Computed values

At the DFT-r2SCAN level, the ZrTiCrN3 (010) surface (Imm2) (film 6.6 angstroms in thickness) (remark: doubtful: it includes the strain energy of another functional's geometry) shows a γ_surf of 1.34 J/m2. According to r2SCAN+D3(BJ), a nanosheet of γ-GaSe (R3m) (thickness of 3 layers) has an electron affinity of 3.73 eV. Experiment gives GaSe (phase not stated) an electron affinity of 3.35 eV. At the DFT-r2SCAN level, the (001) surface of MnP-type CrP (Pnma) (8.9 Å film) shows a DOS within ~0.2 eV of E_F of 0.540 states/eV per atom, a spin polarization near E_F of -15.15 % and a largest atomic spin magnetic moment of 2.572 μ_B. At the DFT-HSE06 level, SnCrCuS4 (Imma) shows a calculated widest gap in the density of states around E_F of 1.126 eV, a calculated occupied-unoccupied gap of 1.126 eV and a largest atomic spin magnetic moment of 2.995 μ_B. When SnCrCuS4 (cubic, Fd-3m) is measured, the band gap is 0.9 eV. At the DFT (LDA) level, PdMnSi (P-62m) shows a formation energy from the elements of -0.35 eV atom⁻¹. According to DFT-PBEsol, V_As^{×} in GaBAsSb (R3m) (relative to the pure elements, supercell of 28 atoms) has a formation energy E_f of 2.41 eV. At the DFT-PBEsol level, N_i^{×} in CrTiC2 (R-3m) (cell size N_atoms = 28) shows a maximum change in position of a host atom of 0.483 Å. At the optB86b-vdW level, Sn3TiS8 (R-3m) shows an atomic volume of 22.5 Å^3/atom. According to DFT-PBE, the RuZrN2 (11-20) surface (R-3m) (film 6.6 angstroms in thickness) has a work function of 3.99 eV. At the DFT-PBEsol level, Si6CN7 (P-3) (well-separated dopants) shows a d_min(C–C) of 4.709 Å. According to DFT-PBEsol, the YLaO3 (010) surface (P2_1/m) (film 7.5 angstroms in thickness) (remark: doubtful: it includes the strain energy of another functional's geometry) has a γ_surf of 1.18 J/m2. At the DFT (LDA) level, Pb7NaK (P3m1) shows a DOS within ~0.4 eV of E_F of 0.483 states/eV per atom. According to DFT-PBE, the SnGeSeTe (110) surface (P4mm) (film 8.9 angstroms in thickness) has an electron affinity of 3.96 eV. According to PBE+D3(BJ), CdO (Fm-3m) has a bulk modulus B of 140 GPa. In experiments on it, the bulk modulus is 148 GPa (monteponite, 298 K, isothermal, K' fixed at 4). At the PET-OMat-S+D3(BJ) (machine-learned potential) level, MoW2S5Se (Cm) shows a bulk modulus B of 56 GPa. According to DFT-PBEsol, Mg_Mn in Cu2Sb-type AlMnGe (25% Mg substitution) has a cell length a of 3.922 Å, a unit cell dimension c of 5.947 Å, an average distance from the dopant site to its 12 nearest neighbors of 2.695 Å and a volume change per atom of 5.312 %. At the DFT-PBEsol level, GaScO3 (C2/m) shows a minimum nearest-neighbour distance of 1.837 Å. According to SevenNet-0 (machine-learned potential), a neutral N vacancy (site 1 of 2) in β-Ge3N4 (P63/m) (28-atom cell, N-rich) has a formation energy E_f of 2.13 eV. According to DFT-PBEsol, the (100) surface of AgCuIn4 (I422) (6.8 Å film) (remark: doubtful) has a DOS within ~0.2 eV of E_F of 0.401 states/eV per atom. According to DFT (LDA), Sn_Al in 2H-AlP (12.5% Sn substitution) has a cell length a of 3.893 Å, a unit cell dimension c of 6.306 Å, an average distance from the dopant site to its 4 nearest neighbors of 2.533 Å and a volume change per atom of 2.993 %. At the DFT-r2SCAN level, Si_Sb in rhombohedral Sb (site fraction 1/32) shows a cell length a of 4.299 Å, a unit cell dimension c of 11.67 Å, an average distance from the dopant site to its 6 nearest neighbors of 3.021 Å and a volume change per atom of -1.071 %. At the DFT (LDA) level, the (11-20) surface of GaAlPSb (R3m) (4.2 Å film) shows an E_vac − E_VBM of 5.45 eV. According to rev-vdW-DF2, ordered PtS0.5Se1.5 (P2/m) has a DOS within ~0.4 eV of E_F of 0.272 states/eV per atom. At the DFT-PBE level, the Bi2O2Se (101) surface (I4/mmm) (film 11.2 angstroms in thickness) shows a calculated minimum direct energy gap of 1.495 eV.